DFT results

rhombohedral InGa6As7 (indium gallium arsenide) (No. 146), neutral vacant Ga site (site 2 of 2), vs. pure elements, 28 atoms/cell
functional: LDA
remark: doubtful: it includes the strain energy of another functional's geometry
formation enthalpy: 3.5 eV

monoclinic Sr2CaCu3O6 (strontium calcium copper oxide) (No. 12)
functional: GAM
formation energy per atom: -1.4 eV per atom

hexagonal Ta2Ni3Ge (tantalum nickel germanide) (No. 194), (10-10) slab, slab thickness = 12.6 Å
functional: PBEsol
γ_surf: 2.8 J m-2

La3Pd8Cu (Cm)
functional: r2SCAN+SOC
density of states within about 0.4 eV of the Fermi energy: 0.405 states/eV per atom

tetragonal PrCuSb2 (praseodymium copper antimonide) (No. 129), (100) slab, slab thickness = 6.5 Å
functional: PBEsol
γ_surf: 1.0 J m-2

Au-Sn compound AuSn4, (010) surface slab, ca. 12 Å thick, outermost tin exchanged for antimony
functional: r²SCAN
electron work function: 4.5 eV

ZnSiSb2 (I-42d)
functional: PBEsol
calculated energy gap: 0.5 eV

tetragonal Co-Pt compound CoPt2 (No. 141), (001) slab, slab thickness = 11.4 Å
functional: PBEsol
electron work function: 5.4 eV